Simulation summary

According to DFT (r2SCAN), the Ni–Pt antisite pair in L10 NiPt (space group P4/mmm) (charge: 0) has a total energy change on exchanging the positions of two nearby atoms of 0.58 eV.
According to DFT (r2SCAN), Ac and Sr on each other's sites in SrAcAl3O7 (space group Cmm2) (charge: 0) has a total energy change on exchanging the positions of two nearby atoms of 0.13 eV.
At the r²SCAN+U level, the Fe–Mg antisite pair in MgFe2(PO4)2 (space group P1) (charge: 0) shows a total energy change on exchanging the positions of two nearby atoms of -0.13 eV.
At the DFT (r2SCAN) level, the Al–Ni antisite pair in delta-Ni2Al3 (charge: 0) shows a total energy change on exchanging the positions of two nearby atoms of 2.57 eV.